Formula, Symmetry, Case, Theory, Fermi velocity averaged over the Fermi surface [×10⁵ m/s]
Lu5NiPb3, P63/mcm, r2SCAN structure, DFT-PBEsol, 3.30
Zr3Hg, Pm-3n, r2SCAN structure, LAK, 3.97
C15 CaPt2, Fd-3m, r2SCAN structure, r²SCAN + SOC, 4.77
RhIn3, No. 136, r2SCAN structure, DFT (r2SCAN), 5.62
Ba5Ga5Pb, No. 187, r2SCAN structure, LAK, 4.91
ScPtZn, No. 63, "r2SCAN structure, axes a < c < b", DFT (r2SCAN), 6.68
La3Ni2B2N3, No. 139, r2SCAN structure, r²SCAN + SOC, 5.35
HgIn, R-3m, r2SCAN structure, r²SCAN + SOC, 14.1
LaMg4Cu, No. 189, r2SCAN structure, hybrid DFT (HSE06), 4.93
BaPdSn3, I4mm, r2SCAN structure, LAK, 8.59
V2AlC MAX phase, P63/mmc, r2SCAN structure, LAK, 4.07
Ta2Si, No. 140, r2SCAN structure, LAK, 4.84